First-principles data

1. orthorhombic MgPdAs [Pnma]: GGA-PBE heat of formation -0.5 eV per atom
2. trigonal CaZn2N2 [P-3m1]: r²SCAN crystallographic density Dx 5.39 g/cm3, E_hull (compound itself excluded from the hull) -96 meV atom⁻¹, energy of cohesion 3.47 eV per atom
3. M'-dysprosium tantalate: HSE (remark: 4f levels left out) calculated VBM–CBM gap 5.7 eV
4. hexagonal ScIr6P4 [P-6]: r²SCAN net magnetization 0.0 μB/atom
5. tetragonal Ce2N2BrCl [P4mm]: the free ion's multiplets 300 K effective moment of the f-block ion in the free-ion limit 0.00 μ_B
6. Si, doped with 10^20.55 cm⁻³ Ga, grown at 1200 °C: VASP (PBEsol) log₁₀ of the hole density in cm⁻³ 20.55, acceptor ionization energy EA 0.0362 eV, chemical potential excess over saturation 0.0969 eV
7. NV⁻ centre (cap: 3 × Sn) in (−2, −2, +2)%-strained 3C-SiC: VASP (PBE, k-mesh) 0–0 transition energy 0.9433 eV, radiative decay time 114 ns, linear Stark dipole along the z axis 1.71 D
8. tetragonal CaCoN [P42/mmc]: r2SCAN+rVV10 crystallographic density Dx 4.25 g/cm3, energy of cohesion 4.74 eV per atom
9. GaAs with 35% AlAs, doped with 10^18.4 cm⁻³ Zn, grown at 800 °C with anion share 0.6 and 10^−1 bar of hydrogen, annealed at 400 °C: our DFT code (r2SCAN) log₁₀ of the hole density in cm⁻³ 18.20, acceptor ionization energy EA 0.0438 eV, chemical potential excess over saturation -0.901 eV
10. NaLuO2 [R-3m]: r²SCAN net magnetization 0.0 μB/atom
11. palmierite-type strontium orthovanadate: r²SCAN crystallographic density Dx 4.48 g/cm3, E_hull (compound itself excluded from the hull) -89 meV atom⁻¹, energy of cohesion 5.99 eV per atom
12. Pt on Rh(111) at 180 °C and 100 Pa with +0.5% applied strain: our DFT code (PBE) (remark: counted from water less hydrogen) O adsorbate energy 1.88 eV